DFT results

According to PBEsol on HSE06 geometries, N on O's site next to Sb on Sn's site in rutile SnO2 (P42/mnm) (charge +1, spin 1/2, about Cs symmetry, nucleus: Sn with 6 O at 2.05 to 2.09 Å, 4.71 Å from the atom with the most spin) (remark: the isotropic part lacks core polarization) has a ¹¹⁹Sn isotropic hyperfine parameter of 26.6 MHz and an anisotropic ¹¹⁹Sn hyperfine coupling constant b (A∥ = a + 2b) of 0.65 MHz.